MACE-MPA-0 (machine-learned potential) run on SnSiCo6Ge4 (space group P6/mmm) finished: enthalpy of formation = -0.2 eV atom⁻¹
LAK run on barium palladium arsenide BaPdAs (space group No. 187) finished: enthalpy of formation = -1.0 eV atom⁻¹
DFT (r2SCAN) run on Na₂CsSbSe₄ (space group No. 121) finished: enthalpy of formation = -1.0 eV atom⁻¹
rSCAN run on Sb₃Al₅PAs₇ (space group No. 6) (remark: doubtful: it includes the strain energy of another functional's geometry) finished: enthalpy of formation = -0.2 eV atom⁻¹
r2SCAN+SOC run on Ca-Au-Zn compound CaAuZn (space group No. 62) (remark: doubtful: it includes the strain energy of another functional's geometry) finished: enthalpy of formation = -0.7 eV atom⁻¹
DFT-PBEsol run on Cd₃Mg₂S₃Te₂ (space group No. 160) finished: enthalpy of formation = -0.7 eV atom⁻¹
DFT (r2SCAN) run on Sr2Sb3AsP2 (space group P1) finished: enthalpy of formation = -0.6 eV atom⁻¹
AM05 run on MgIn2O4 (space group Cmce) (remark: doubtful: it includes the strain energy of another functional's geometry) finished: enthalpy of formation = -1.8 eV atom⁻¹